Simulation summary

We ran r2SCAN on BaHgSe2 (No. 62) and found that its formation energy from the elements is -1.34 eV atom⁻¹.

When hafnium pyroarsenate (HfAs2O7) (No. 4) is calculated with r2SCAN, the formation energy from the elements is -2.06 eV atom⁻¹.

When Ti5Re3Ru (No. 107) is calculated with r2SCAN, the formation energy from the elements is -0.48 eV atom⁻¹.

When Ac2Hf2O7 (No. 227) is calculated with r2SCAN, the formation energy from the elements is -3.81 eV atom⁻¹.

When Zr6Hg6C5 (No. 164) is calculated with r2SCAN, the formation energy from the elements is -0.64 eV atom⁻¹.

When Ba19Se21 (No. 2) is calculated with r²SCAN+rVV10, the formation energy from the elements is -2.23 eV atom⁻¹.

We ran r²SCAN+U on copper(I) vanadate (Cu3VO4) (No. 121) and found that its formation energy from the elements is -1.28 eV atom⁻¹.

When Sr4GeTe2 (No. 55) is calculated with r²SCAN+rVV10, the formation energy from the elements is -1.38 eV atom⁻¹.